First-principles data

| formula | symmetry | case | functional | remark | result |
|---|---|---|---|---|---|
| cyclo[C(CHCHO)CHCHCHCH]_ads → cyclo[C(CHCO)CHCHCHCH]_ads + H_ads at the rhodium (100) surface | - | - | rev-vdW-DF2 | this method missed its lab check | barrier height from the adsorbed reactant to the transition state 0.56 eV; ETS − E(gas-phase reactant) -4.34 eV |
| hydroxyl-covered monoclinic HfO2(001) with a bridging OH density of 7.6 × 10¹⁴ cm⁻² | - | Hf atom (bonded to 4 N, and to 2 O of the surface) of intact adsorbed Hf(NMe2)4, adsorbed at a surface density of 0.95 × 10¹⁴ per cm² | PBEsol ΔSCF on r²SCAN+rVV10 geometries | its lab check passed, but had no case like this; its calibration, in a metal, may not carry over; at best metastable, as a reacted form is lower; less sure for a transition metal in a compound | Hf 4f7/2 binding energy (referenced to the vacuum level of the adsorbate-free surface, calibrated to one measured line) 20.50 eV |
| OH/H-terminated Ge(100)-(2×1) (one of each per dimer, all OH on the same side of the dimer row) | - | surface O atom (bonded to H and Ge, and to Mo of the adsorbate; donating an H bond to O; 0.1 Å below the adsorbate-free surface's top heavy atom) beside intact adsorbed MoO2Cl2, adsorbed at a surface density of 0.78 × 10¹⁴ per cm² | PBEsol ΔSCF on r²SCAN+rVV10 geometries | its lab check passed, but had no case like this | O 1s binding energy (referenced to the vacuum level of the adsorbate-free surface, calibrated to one measured line) 536.74 eV |
| 2H-tungsten diselenide | P6_3/mmc | Se-site P, 2H polytype, at the measured lattice, charge 0, C3v symmetry, local vibrational mode: the highest of 2, 2-fold degenerate | DFT-HSE06 | - | ω_harm 367 cm^-1 |
| V_N near the Al2O3/Al0.25Ga0.75N(0001) interface | - | interface 2: N-polar Al0.25Ga0.75N(000-1) against Al2O3, site 6.1 Å into Al0.25Ga0.75N with 4 Ga neighbours | DFT-r2SCAN | one site in one model; not converged with the cell's size; the same calculation in HSE06 missed its lab check | effective correlation energy U_eff at charge state +2 0.04 eV |
| MgF2(110) facet | - | reaction Mg(OiPr)* + F* → Mg vacancy + MgF(OiPr)(g) at a top Mg atom (originally bonded to 5 F), simulation cell with a 1.58 nm² cross-section parallel to the surface | rev-vdW-DF2//r²SCAN+rVV10 | not checked against measurements | energy change on desorption of the etch product 5.67 eV |
| OH/H-terminated GaN(10-10) (OH on every top Ga, H on every top N) with 4.1 HCl nm⁻² adsorbed | - | removal of one surface atom as GaCl3(g), simulation cell with a 0.99 nm² cross-section parallel to the surface | HSE06//r²SCAN+rVV10 | not checked against measurements; a rebuilt layer, which a real surface needn't reach; an upper bound | lowest-energy removal cost among the sites examined, any ligands taken off the surface 1.63 eV |
| amorphous In-Ga-Zn-O (In:Ga:Zn = 1:3:2) | - | O atom (bonded to 1 In and 2 Ga; 2.55 Å from the defect) at an O vacancy with one H 2.1 Å away (charge -1; as H on metal; the missing O was bonded to 1 In, 1 Ga and 1 Zn; the metals nearest to the vacant site are Zn at 1.5 Å, Ga at 1.6 Å, In at 2.4 Å, Ga at 3.1 Å and Zn at 3.3 Å) | LAK on r²SCAN geometries | such values missed their lab check; a learned potential made the glass; the structure isn't a minimum in HSE06; metals trap two of the electrons, and in HSE06 such forms are almost never as stable as charge +1 | oxygen-17 quadrupolar coupling C_Q 5.18 MHz |
| amorphous Ga-Zn oxide (Ga:Zn = 1:2) | - | O atom (bonded to 4 Zn; to 3 Zn without the defect; 3.28 Å from the defect) at interstitial H (charge +1; as a hydroxyl; nearest metals Ga at 2.5 Å, Zn at 2.5 Å, Zn at 2.8 Å, Ga at 3.0 Å and Zn at 3.3 Å) | DFT-r2SCAN | not checked against measurements; a learned potential made the glass; includes a lasting rearrangement of the glass; without the cell's charged background, about 0.2 eV higher per unit of positive charge; with the core hole its sign may differ | O 1s binding energy shift in the initial-state approximation, relative to the O mean in the pristine film -0.35 eV; O 1s binding energy shift in the initial-state approximation, relative to the same atom without the defect 0.34 eV |
| gas-phase dissociative electron attachment e⁻ + Ti(CH2Ph)Cl3 → Ti(CH2Ph)Cl2 + Cl⁻ | - | - | ωB97M-V//ωB97X-D3(BJ) | not checked against measurements | thermodynamic threshold (T = 0 K) 0.13 eV |
| HCl-mediated Al–As bond scission in the AlAs model cluster Al(OH)2(H2O)-AsH2 in water | - | 3 extra explicit H2O, [preassociated etchant] = 1 M, direct route, no adduct | ωB97M-V/C-PCM//B3LYP-D4 | this method missed its lab check; includes the metal's uptake of water; the metal may hold too few waters | G(reactant complex) − G(separated reactants) at 25 °C -32.0 kJ mol⁻¹; G_rel of the first TS (H transfer) at 25 °C, referenced to the free reactants 27.1 kJ mol⁻¹; Gibbs free energy of the intermediate (bond intact, no new ligand other than water on the metal) relative to the separated reactants at 25 °C -56.8 kJ mol⁻¹; Gibbs energy of the second transition state relative to the separated reactants, Al–Cl forms and Al–As breaks, 25 °C -30.4 kJ mol⁻¹; Gibbs energy ΔG of the post-reactive complex relative to the reactants at infinite separation (25 °C) -103.2 kJ mol⁻¹ |
| zinc-blende ZnS(110), with one H2S for each top Zn, a third of them split into SH and H | - | band of the S-H stretch of weakly hydrogen-bonded SH2 bonded to Zn (the higher in wavenumber of 2 such; one mode per cell) at the reacting site before the step S-H* + MoO2Cl2 → S-MoO2Cl* + HCl, 1.2 nm² cell | DFT-PBEsol | - | average bond length for the stretching mode 1.391 Å |